When TiP2 (space group P6/mmm) is calculated with DFT-PBEsol, the density of states within about 0.2 eV of the Fermi energy is 0.771 states/eV per atom and the Fermi-surface average of vF is 5.104 10⁵ m/s.
We ran AM05 on fcc Zr and found that its density of states within about 0.2 eV of the Fermi energy is 1.433 states/eV per atom, its Fermi-surface average of vF is 5.050 10⁵ m/s, its free-carrier plasma energy averaged over all directions is 6.841 eV and its (ρλ)_avg over directions is 5.722 10⁻¹⁶ Ω m².
We ran DFT-r2SCAN on AlIr₂W (space group #123) and found that its density of states within about 0.2 eV of the Fermi energy is 0.211 states/eV per atom, its Fermi-surface average of vF is 8.842 10⁵ m/s, its arithmetic mean of the Voigt and Reuss shear moduli is 180.2 GPa, its Hill-averaged Young's modulus is 450.3 GPa, its elastic tensor component C11 is 602.4 GPa and its elastic tensor component C12 is 125.4 GPa.
We ran DFT-r2SCAN on AlAuSc (space group #186) and found that its density of states within about 0.2 eV of the Fermi energy is 0.475 states/eV per atom.
We ran DFT-r2SCAN on TiRuCN (space group P3m1) and found that its density of states within about 0.2 eV of the Fermi energy is 0.169 states/eV per atom, its Fermi-surface average of vF is 5.978 10⁵ m/s, its free-carrier plasma energy averaged over all directions is 3.816 eV, its unscreened plasma energy in the basal plane is 4.487 eV, its intraband plasma energy for polarisation parallel to the c axis is 1.847 eV and its (ρλ)_avg over directions is 23.05 10⁻¹⁶ Ω m².
We ran DFT (LDA) on AlB2-type B₂Hf and found that its density of states within about 0.2 eV of the Fermi energy is 0.101 states/eV per atom.
We ran MS2 on PW (space group #109) and found that its density of states within about 0.2 eV of the Fermi energy is 0.518 states/eV per atom and its Fermi-surface average of vF is 4.897 10⁵ m/s.
We ran PBE+rVV10L on NaCl-type LaP (under 4 GPa pressure) (remark: doubtful) and found that its density of states within about 0.2 eV of the Fermi energy is 0.116 states/eV per atom.